{"compound": "Ac3Ca", "space_group": "Pm-3m", "system": "(1 1 1) surface", "method": "PBE", "work function [eV]": 2.90}
{"compound": "B19 IrW", "system": "(0 0 1) surface", "method": "PBE", "work function [eV]": 5.08}